First-principles data

According to HSE06 hybrid DFT, ruthenium on the phosphorus site in Ag₃PSe₄ [Pmn2₁, orthorhombic] (1/4 substitution) (remark: doubtful: it includes the strain energy of another functional's geometry) has a substitution energy of 1.09 eV. According to PET-OMat-S (machine-learned potential), cadmium on the tin site in SnGa₂La₂ [P4/mbm, tetragonal] (1/6 substitution) has a substitution energy of 0.69 eV. At the r2SCAN meta-GGA level, magnesium on the beryllium site in BeSr₃N₂O [P4/mmm, tetragonal] (1/4 substitution) shows a substitution energy of 2.37 eV. According to r2SCAN+D3(BJ)-ATM, vanadium on the titanium site (next to 2 As and 10 Ti) in Ti₃As [I4̄, tetragonal] (1/24 substitution) (remark: doubtful: it includes the strain energy of another functional's geometry) has a substitution energy of 0.49 eV.